## single Cl adatom on bare CoSi2(111), ending in a Si-Co-Si trilayer
transition-state theory on RPBE with r²SCAN+rVV10's prefactor results
remark: the same calculation in r2SCAN+rVV10 missed its lab check on barriers
rate per path of hopping in the easiest direction (25 °C): 5.6e+09 s⁻¹
rate per path of hopping in the easiest direction (100 °C): 2.3e+10 s⁻¹
rate per path of hopping in the easiest direction (250 °C): 1.1e+11 s⁻¹
rate per path of hopping in the easiest direction (400 °C): 2.7e+11 s⁻¹

## lone Mo adatom on biaxially stretched single-layer WS$_{2}$ (1.5% tensile strain)
transition-state theory on r²SCAN+rVV10 results
remark: this method missed its lab check on barriers; the adatom is metastable, as it's lower once it enters or rearranges the surface; functionals disagree on its spin
rate per path of hopping in the easiest direction (25 °C): 4.4e+10 s⁻¹
rate per path of hopping in the easiest direction (100 °C): 9.4e+10 s⁻¹